Relaxed structures from a DFT study of the gas-phase protolysis IrCl3 + (CH3)3CNH2 → Ir((CH3)3CNH)Cl2 + HCl

They can include metastable forms and fragments. Learned potentials proposed many of the starting structures.

A free molecule (4 C, 2 Cl, 10 H, 1 Ir and 1 N atoms, singlet), relaxed in ωB97X-D3(BJ):
18
pbc="F F F"
Ir -2.255 -1.238 -0.098
C 0.344 1.683 0.471
H 1.356 1.933 0.828
H 0.08 2.399 -0.324
H -0.363 1.812 1.305
C 0.31 0.24 -0.046
C 1.263 0.057 -1.234
H 1.209 -0.973 -1.617
H 1.012 0.748 -2.056
H 2.298 0.263 -0.923
C 0.641 -0.746 1.072
H 0.592 -1.784 0.713
H 1.661 -0.549 1.438
H -0.06 -0.64 1.913
N -1.059 -0.002 -0.553
H -1.34 0.654 -1.284
Cl -2.11 -3.145 -1.18
Cl -3.579 -0.712 1.575

A free molecule (4 C, 2 Cl, 10 H, 1 Ir and 1 N atoms, triplet), relaxed in ωB97X-D3(BJ):
18
pbc="F F F"
Ir -1.117 2.002 1.442
C -0.827 -1.314 0.291
H -0.372 -2.304 0.13
H -1.779 -1.273 -0.26
H -1.037 -1.2 1.363
C 0.129 -0.221 -0.202
C 0.401 -0.397 -1.702
H -0.536 -0.364 -2.28
H 0.879 -1.37 -1.885
H 1.077 0.389 -2.076
C 1.449 -0.246 0.579
H 2.117 0.559 0.235
H 1.954 -1.211 0.42
H 1.273 -0.12 1.655
N -0.51 1.102 -0.058
H -0.644 1.607 -0.93
Cl -1.718 3.661 0.048
Cl -0.742 0.701 3.229

The reactants' complex (4 C, 3 Cl, 11 H, 1 Ir and 1 N atoms, triplet), relaxed in ωB97X-D3(BJ):
20
pbc="F F F"
Ir -2.203 -0.918 -0.785
Cl -2.987 -2.794 -1.677
Cl -2.06 0.173 -2.759
Cl -2.834 -1.443 1.32
C 1.118 -0.025 -1.172
H 0.687 -0.934 -1.616
H 0.942 0.807 -1.871
H 2.204 -0.17 -1.071
C 0.518 0.262 0.203
C 0.675 -0.938 1.135
H 0.179 -0.764 2.102
H 1.744 -1.116 1.32
H 0.243 -1.847 0.694
C 1.154 1.513 0.82
H 2.233 1.357 0.965
H 0.711 1.741 1.803
H 1.025 2.39 0.165
N -0.956 0.551 0.033
H -1.051 1.376 -0.56
H -1.341 0.779 0.95
